Simulation summary

compound, system, functional, remark, infrared band strength per cell for out-of-plane polarisation [km/mol]
otherwise H-covered Si(111), "band of the Si-H stretch of SiH bonded to three Si (one mode per cell) at the reacting site after the step SiH4(g) → SiH3* + H* (at two neighbouring top atoms (bare Si and bare Si)), 1.2 nm² cell", rev-vdW-DF2, not checked against measurements; the product may have lower forms, 11
amorphous SiO2 with 4.1 OH per nm², "band of the rock of CH3 bonded to Si (mixed with the antisymmetric Si-C stretch of CH3 bonded to Si; the 3rd highest in wavenumber of 3 such; one mode per cell) at the reacting site after the step O-H* + SiMe3(NMe2) → O-SiMe2(NMe2)* + CH4, 1.5 nm² cell", PBEsol, "not checked against measurements; one small patch, and a learned potential made the glass; the product may have lower forms", 13